- ReSTe (F-43m), Ge replacing Re, 1-in-16 replacement: SCAN (remark: doubtful: it includes the strain energy of another functional's geometry) energy of substitution 1.48 eV
- Ta8Ni3Pt (P422): PET-OMat-S (machine-learned potential) cell volume per atom 16.2 Å^3/atom
- YbPb (P4/mmm), (110) surface, 5.0 Å film: MVS (remark: doubtful) density of states within about 0.2 eV of the Fermi energy 0.395 states/eV per atom
- Ti4NbC4 (titanium niobium carbide) (I4/m), N replacing C, 1-in-16 replacement: SevenNet-0 (machine-learned potential) energy of substitution -1.79 eV
- ordered Zr0.5Ti0.5Se2 (P2/m), Ta replacing Zr, 1-in-4 replacement: HSE06+D3(BJ) energy of substitution 1.98 eV
- CsPb2F5 (cesium lead fluoride) (I4/mmm), (100) face, 9.4 Å slab: r²SCAN (remark: doubtful: the cells may differ in a second way, such as a distortion that only some of them made, so their differences needn't come from the stated change) E_surf 0.17 J/m²
- Cs2CaCd2Te4 (cesium calcium cadmium telluride) (C2/m), neutral Cd interstitial, 36-atom supercell: DSH theoretical widest band gap in the vicinity of the Fermi level 2.097 eV, theoretical energy separation between the highest filled and lowest empty states 2.097 eV
- CsTlTaCl6 (cesium thallium tantalum chloride) (P3m1): r²SCAN density 4.625 g cm⁻³, average distance from each atom to its closest neighbor 2.628 angstrom, unit cell dimension a 7.110 angstrom, lattice constant c 5.995 angstrom, avg. distance from Cs to its 12 NNs 3.622 angstrom, avg. distance from Tl to its 12 NNs 3.623 angstrom